{"formula": "WReS2Se2", "sg": "R3m, no. 160", "xc": "PBE+D3(BJ)", "length of lattice vector a [Å]": 3.188, "c [Å]": 37.41, "D_calc [g/cm3]": 8.958, "⟨dNN⟩ [Å]": 2.443}